- InGaS2 in P63mc, hexagonal, constrained to the InGaSe2 lattice: HSE06@PBE calculated energy gap 1.16 eV